Crystal, Symmetry, System, Method, Computed band gap [eV]
Pd2Ta(010) slab, "Immm, orthorhombic", 7.7 Å film, HISS, 0.00
NiCo5, "Pm, monoclinic", -, OFR2, 0.00